Ta5Se8 (C2/m); HSE06 hybrid DFT; density of states within about 0.4 eV of the Fermi energy 0.358 states/eV per atom